formula; symmetry; case; method; result
C6H10Cl4N4Pt; P-1, #2; at 1.5 GPa; HSE06+D3; calculated E_g 3.87 eV
MnN2S2; P-3m1; -; PBEsol; largest atomic spin magnetic moment 2.868 μ_B
FeTi2; I4/mmm, #139; +1.5% biaxial strain in the (110) plane, other dimensions held; PBEsol; "density of electronic states g(E) within roughly 0.2 eV on either side of the Fermi level 1.247 states/eV per atom; mean Fermi speed 2.361 10⁵ m/s; elastic strain energy 5.141 meV atom⁻¹; half-trace of the in-plane stress tensor (compression negative) 5.053 GPa"
BeSe2; Pnnm, #58; -; PET-OMAD-S (machine-learned potential); cell volume per atom 17.2 Å³/atom